According to DFT-PBE, Ta₂O₅ (tantala) (Cmmm, no. 65) (+3% strain applied along the [001] axis) has a longest Ta–neighbour distance in the first coordination sphere of 2.219 Å and a mean transverse normal strain of -0.184 %.